When the Fe_Al defect in ordered In₀.₅Al₀.₅P₀.₇₅As₀.₂₅ (Cmm2) (1 out of 8) is calculated with r2SCAN+rVV10, the M_tot per cell is 5 μB and the largest local magnetic moment (spin contribution) is 3.587 μB. When the (100) surface plane of ordered Sr₀.₅Ca₀.₅CrO₄ (I-4m2) (11.1 Å thick) is calculated with SG4, the ionization potential (IP) is 7.1 eV. When the (11-20) surface plane of HfTaCN (P3m1) (9.3 Å thick) is calculated with r²SCAN, the electronic DOS in a window of about ±0.2 eV centered on the Fermi energy is 0.423 states/eV per atom. When the (100) surface of Pd6CuAl2 (Fmmm) (6.0 Å film) is calculated with GGA-PBEsol (remark: doubtful), the electronic DOS in a window of about ±0.2 eV centered on the Fermi energy is 0.399 states/eV per atom. We ran HSE06 on the neutral V_Sr defect in SrB₂PbO₆ (R-3) (40-site supercell, all Δμ = 0 relative to the elemental phases) (remark: doubtful: it includes the strain energy of another functional's geometry) and found that its formation enthalpy is 12.3 eV. When BeCd3SeTe3 (Cm) is calculated with r2SCAN+rVV10 (remark: doubtful: it includes the strain energy of another functional's geometry), the ΔEf is -0.5 eV/atom. We ran SOGGA11 on Ca₆SeTe₂S₃ (C2) and found that its transverse acoustic velocity vT in polycrystalline form is 2.878 km/s and its Debye temperature from elastic wave velocities is 315.4 K. We ran LDA on the neutral V_Se defect (next to 6 Sc) in ScSbSeTe₂ (C2/m) (30-site supercell, all Δμ = 0 relative to the elemental phases) (remark: doubtful: it includes the strain energy of another functional's geometry) and found that its formation enthalpy is 4.2 eV. When Br substituting for Te in Zr3Te2 (I4/mmm) (1 in 10) is calculated with r²SCAN, the electronic DOS in a window of about ±0.4 eV centered on the Fermi energy is 0.558 states/eV per atom. We ran MS-B86bl on the (100) surface plane of SrCuGa₂Al (I-4m2) (6.3 Å thick) and found that its work function Φ is 3.4 eV. When the neutral Pt_P defect in K₄PtP₂ (R-3m) (28-site supercell, all Δμ = 0 relative to the elemental phases) is calculated with BEEF-vdW (remark: doubtful: it includes the strain energy of another functional's geometry), the formation enthalpy is 1.3 eV. We ran r²SCAN on the (11-20) surface plane of NaInSe₂ (R-3m) (7.9 Å thick) and found that its ionization potential (IP) is 5.7 eV.